Calculated properties

Task: estimate the HSE06 result for a (001)-oriented surface of CoPt (P4/nmm, no. 129) (thickness t = 21.7 Å) (remark: doubtful: the cells may be in different spin or electronic states, so their differences needn't come from the stated change).
Answer: net magnetic moment μ 1.2 Bohr magnetons per atom

Q: What does PBEsol give for a (001)-oriented surface of RhCo (C2/m, no. 12) (thickness t = 12.9 Å) (remark: doubtful)?
A: The net magnetic moment μ is 1.1 Bohr magnetons per atom.

Task: estimate the PBEsol result for a (110)-oriented surface of FePd₄ (I4/m, no. 87) (thickness t = 12.9 Å).
Answer: net magnetic moment μ 0.9 Bohr magnetons per atom

Task: estimate the PBEsol result for a (100) film of RhPd4Ni4 (about 8 Å thick (on the ordered crystal's own axes), with Pt for the outermost Ni).
Answer: net magnetic moment μ 0.5 Bohr magnetons per atom

Task: estimate the r²SCAN+rVV10 result for a (001)-oriented surface of Rb₂VSe₅ (C2, no. 5) (thickness t = 14.8 Å) (remark: not the ground state).
Answer: net magnetic moment μ 0.0 Bohr magnetons per atom

Q: What does r²SCAN+rVV10 give for Mn2SnF6 (P-31m)?
A: The net magnetic moment μ is 1.1 Bohr magnetons per atom.

Q: What does LDA give for a (101̄1)-oriented surface of TiAu₃Zn₃ (R3̄, no. 148) (thickness t = 11.0 Å)?
A: The net magnetic moment μ is 0.0 Bohr magnetons per atom.

Task: estimate the r²SCAN result for the (110) surface of CoCrO4 (Cmcm) (4.5 Å film).
Answer: net magnetic moment μ 0.5 Bohr magnetons per atom